Computed values

According to r²SCAN on HSE06 geometries, a Bi-vacancy complex in diamond cubic Si (Fd-3m) (q = 0, S = 1/2, approximate Cs symmetry) (remark: the ground state is unsure; may be spin-contaminated) has a sum of Bi atomic spin populations of 0.00 electrons and a sum of Si atomic spin populations of 1.00 electrons.